r2SCAN+rVV10 predicts that a lone Pt ad-atom on W(211) (remark: this method missed its lab check on metal adatoms; the program warned about an electronic state; the slab's magnetism may be an artefact) has an adsorption energy from the free atom (negative if bound) of -7.125 eV.